Calculated properties

Within rVV10, AsPO$_2$F$_2$ (P1) (remark: doubtful: the cell and its end members may not have kept one structure) is found to have a mixing energy relative to AsOF and POF in the Cc structure of -16.80 meV/atom.